rhombohedral TaWCo3Cu [R3m, #160] | WC | electronic density of states near the Fermi level (within about 0.2 eV) 1.638 states/eV per atom | spin polarisation in the vicinity of the Fermi level -26.77 % | maximum site-projected spin moment 0.749 μ_B
trigonal HfTiVTe6 [P3m1, #156], (0001)-plane biaxial strain: +1.6%, cell clamped out of plane | r2SCAN+D3(BJ) (remark: doubtful: the cells may be in different spin or electronic states, so their differences needn't come from the stated change) | electronic density of states near the Fermi level (within about 0.2 eV) 0.492 states/eV per atom | spin polarisation in the vicinity of the Fermi level 43.64 % | maximum site-projected spin moment 1.728 μ_B
trigonal Pt2NiAuAl6 [P3m1, #156] | r2SCAN meta-GGA | electronic density of states near the Fermi level (within about 0.2 eV) 0.183 states/eV per atom
cubic MgTaRh2 [Fm-3m, #225] | HSE06 hybrid DFT | electronic density of states near the Fermi level (within about 0.2 eV) 0.521 states/eV per atom | Fermi-surface average of vF 4.495 10⁵ m/s
tetragonal ZrCoNi2Al4 [P4/mmm, #123] | WC | electronic density of states near the Fermi level (within about 0.2 eV) 0.530 states/eV per atom
hexagonal ScNiGa [P-62m, #189], +3% strain along the [1-100] axis, no transverse cell relaxation | r2SCAN meta-GGA (remark: doubtful) | electronic density of states near the Fermi level (within about 0.2 eV) 0.716 states/eV per atom | strain energy 7.223 meV/atom
tetragonal ordered LuSe0.8S0.2 [I4/mmm, #139] | WC | electronic density of states near the Fermi level (within about 0.2 eV) 0.387 states/eV per atom
Ta4RhSi [I422] | r2SCAN meta-GGA | electronic density of states near the Fermi level (within about 0.2 eV) 0.792 states/eV per atom | Voigt–Reuss–Hill shear modulus 93.25 GPa | Young's modulus (Voigt–Reuss–Hill average) 246.7 GPa | elastic constant C11 334.6 GPa | elastic constant C12 202.2 GPa | elastic constant C13 162.2 GPa
orthorhombic NbWAl2Rh2 [Imm2, #44], with the lattice vectors of NbWRu2Rh2 | GGA-PBEsol | electronic density of states near the Fermi level (within about 0.2 eV) 0.920 states/eV per atom
Ba2Cu2AsSbF2 [P4mm], +2.4% biaxial strain in the (001) plane | v2-sregTM | electronic density of states near the Fermi level (within about 0.2 eV) 0.357 states/eV per atom
face-centered cubic Pd, (111)-plane biaxial strain: +1.5%, cell clamped out of plane | r2SCAN meta-GGA | electronic density of states near the Fermi level (within about 0.2 eV) 2.248 states/eV per atom | Fermi-surface average of vF 2.806 10⁵ m/s | strain energy 8.154 meV/atom | direction-averaged in-plane stress σip (positive for tension) 5.516 GPa
tetragonal HfIrSi5 [P4/mmm, #123] | r2SCAN meta-GGA | electronic density of states near the Fermi level (within about 0.2 eV) 0.500 states/eV per atom
orthorhombic Ag2GeSiTe4 [Fmm2, #42] | PBEsol+D3(BJ) | electronic density of states near the Fermi level (within about 0.2 eV) 0.058 states/eV per atom
trigonal InAlB2P4 [P3m1, #156] | GGA-PBEsol | electronic density of states near the Fermi level (within about 0.2 eV) 0.144 states/eV per atom
Eu3HgSTe3 [R3m], +1% biaxial strain in the (11-20) plane | GGA-PBEsol | electronic density of states near the Fermi level (within about 0.2 eV) 1.894 states/eV per atom | spin polarisation in the vicinity of the Fermi level 92.00 % | maximum site-projected spin moment 6.799 μ_B | strain energy 1.250 meV/atom | direction-averaged in-plane stress σip (positive for tension) 0.667 GPa
Ag2MoBr6 [R-3], +1% uniaxial strain along [11-20] | DFT-LDA | electronic density of states near the Fermi level (within about 0.2 eV) 0.525 states/eV per atom | spin polarisation in the vicinity of the Fermi level 99.82 % | maximum site-projected spin moment 1.729 μ_B